We ran PBE0-D3(BJ) on the gas-phase reaction Ti(iBu)Cl3 → TiCl3 + iBu and found that its interatomic distance from titanium to the carbon atom of the leaving ligand in the reactant is 2.009 angstrom, its Wiberg-Mayer bond order to the leaving group (total) is 0.93, its relaxed force constant of the dissociating bond is 222 N/m, its Σq_Bader over the atoms of the leaving ligand, reactant state is -0.27 e and its bond snapping energy (electronic, unrelaxed fragments) is 257 kJ mol⁻¹.
We ran PBEsol + defect scattering theory on tin on the nickel site in nickel monoaluminide (Pm-3m) (remark: not checked against measurements; may not be converged with the cell's size) and found that its specific residual resistivity (dilute limit) is 3.22 μΩ cm per at.%.
We ran scalar-relativistic r2SCAN on a two-atom system of uncharged N and V in free space (minimum-energy electronic state among those found) and found that its E(HOMO) at a distance of 0.1 Å is -4.64 eV, its E(HOMO) at a distance of 0.125 Å is -4.79 eV, its E(HOMO) at a distance of 0.15 Å is -4.93 eV, its E(HOMO) at a distance of 0.2 Å is -5.10 eV, its E(HOMO) at a distance of 0.25 Å is -5.20 eV and its E(HOMO) at a distance of 0.3 Å is -3.99 eV.
We ran rev-vdW-DF2//r2SCAN+rVV10 on the reaction Si* + F* + CH4(g) → Si(CH3)* + HF(g) at a top Si atom (originally bonded to 3 O and 1 F) on α-cristobalite SiO2(101) with 4.9 F per nm² (1.63 nm² cell) (remark: not checked against measurements) and found that its ΔE_rxn for the ligand-uptake step is 1.29 eV.
We ran r2SCAN+rVV10 on a 3-atom Co cluster on bare GaN(10-10) (lowest heaped or upright form) and found that its closest Co···Co contact within the cluster is 2.16 angstrom, its minimum distance to surface N atoms is 1.89 angstrom, its qB(cluster) is 0.42 e, its net Hirshfeld spin moment of the cluster is 6.9 Bohr magnetons and its cluster–support adhesion energy, E_adh (gas-phase cluster fixed in the adsorbed geometry as reference, positive for binding) is 4.00 eV.
When an ordered monolayer of the phosphonic acid C12H27O3P (R-PO(OH)2 → RPO3H* + ½ H2, R = dodecyl) on pristine Cu(100) (4.51 × 10¹⁴ molecules/cm², 2 per cell) is calculated with rev-vdW-DF2 (remark: this kind of calculation missed its lab check; such tilts were far too large), the average tilt of the tails away from the perpendicular to the surface is 38.5 degrees.
When AlEt3 adsorbed on bare Co(0001) (coverage 1.19 per nm², intact) is calculated with r2SCAN+rVV10 (remark: partly dissociated, with a bond stretched by over 18%; at best metastable, as a reacted form is lower in r2SCAN+rVV10), the surface deformation energy is 0.17 eV, the molecular deformation energy on adsorption is 2.70 eV, the adsorbate-surface interaction energy relative to the deformed fragments is -4.79 eV and the nonlocal correlation contribution to the adsorption energy (dispersion) is -0.80 eV.
We ran harmonic transition-state theory on rev-vdW-DF2 on the reaction Al(N(CH3)2)* + H* → Al* + HN(CH3)2* on Al-terminated RuAl(100) (remark: this method missed its lab check on barriers) and found that its log10 of the site-normalized forward rate constant in s⁻¹ at unit coverages, 200 °C is -4.0, its log10 of the site-normalized forward rate constant in s⁻¹ at unit coverages, 300 °C is -0.8, its log10 of the site-normalized forward rate constant in s⁻¹ at unit coverages, 400 °C is 1.4 and its log10 of the reverse rate coefficient in s⁻¹ per surface site at 300 °C, for unit coverages of the reacting species is 4.9.